Simulation summary

optB88-vdW predicts that tetragonal ordered WGe0.2Si1.8 (I4mm, no. 107) (remark: doubtful: it includes the strain energy of another functional's geometry) has a formation energy from the elements of -0.05 eV per atom.